Computed values

crystal, case, method, remark, mean effective coordination number (ECoN) of Y, ⟨d_bond⟩ of Y [Å], average q_Bader(Y) [e], d_min(Y–Y) [Å], minimum Y–oxygen vacancy separation [Å], average bond vector change in regions remote from the dopants [Å]
freestanding (101)-oriented tetragonal HfO2 (P42/nmc) thin film with a thickness of 6 cation layers, "3.6 × 3.6 × 5.2 Å indexing cell, 2 H2O per face, 2 Hf replaced by Y and 1 missing O per 45 Å² cell, dopants in the middle layers", r²SCAN+rVV10, not checked against measurements; the doped film is only metastable, 7.6, 2.333, 2.26, 3.71, 4.06, 0.14